Q: What does r2SCAN-L give for In5N2PAs2 (space group R3m)?
A: The density of states within about 0.2 eV of the Fermi energy is 0.085 states/eV per atom.

Task: estimate the PBE0+SOC result for Sc2HfO5 (space group C2/c) (on the lattice of Lu2HfO5).
Answer: computed min. direct gap 6.516 eV